Crystal & Symmetry & experimental value & Method & Result \\
\hline
3R-WSe2 & - & WSe2 (2H): band gap 1.2 eV (bulk) & MN15-L & calculated energy band gap 1.13 eV \\
AgGa3 & P4/mmm, no. 123 & - & DFT (PBEsol) & ΔEf 0.01 eV per atom \\
Ag6InSn & P-6m2, no. 187 & - & DFT (LDA) & electronic DOS in a window of about ±0.2 eV centered on the Fermi energy 0.288 states/eV per atom \\
Mg2RuPtCu4 & I4/mmm, no. 139 & - & DFT (PBEsol) & transverse elastic wave velocity in the polycrystal 2.478 km s⁻¹; ΘD (elastic) 349.2 K \\
Mg2Cu3P & R-3m, no. 166 & - & MACE-MPA-0 (machine-learned potential) & polycrystalline shear modulus in the Voigt-Reuss-Hill approximation 42.01 GPa; Young's modulus E in the Hill approximation 108.8 GPa; elastic constant C11 142.7 GPa; elastic constant C12 56.31 GPa; elastic constant C13 54.66 GPa; elastic constant C33 180.7 GPa \\
CaPtP & P63/mmc, no. 194 & - & MS-B86bl & ΔEf -1.09 eV per atom \\
Sr2Ru2NiIrAs4 & C222, no. 21 & - & DFT (r2SCAN) & electronic DOS in a window of about ±0.2 eV centered on the Fermi energy 0.550 states/eV per atom \\
SrPd4Ag & F-43m & - & PET-MAD-S 1.6 (machine-learned potential) & polycrystalline shear modulus in the Voigt-Reuss-Hill approximation 33.28 GPa; Young's modulus E in the Hill approximation 90.26 GPa; elastic constant C11 140.9 GPa; elastic constant C12 86.22 GPa; elastic constant C44 37.96 GPa; Poisson's ratio νH in the Hill approximation 0.356 \\
Zn5CdTe6 & P31m & - & hybrid DFT (HSE06) & calculated minimum direct band gap 2.075 eV \\
TiRuNiAl & F-43m, no. 216 & - & DFT (PBEsol) & density 7.449 g/cm^3; average nearest-neighbour interatomic distance 2.571 Å; lattice parameter along the a axis 5.936 Å; avg. NN distance at the Ti site (8 neighbors) 2.571 Å \\
ZrRuSi2 & R-3m, no. 166 & - & PET-OMat-S (machine-learned potential) & polycrystalline shear modulus in the Voigt-Reuss-Hill approximation 60.17 GPa; Young's modulus E in the Hill approximation 160.1 GPa; elastic constant C11 273.3 GPa; elastic constant C12 160.9 GPa; elastic constant C13 97.80 GPa; elastic constant C33 198.4 GPa \\
Ni5GaAs & P4/mmm, no. 123 & - & DFT (PBEsol) & bulk elastic modulus 195 GPa \\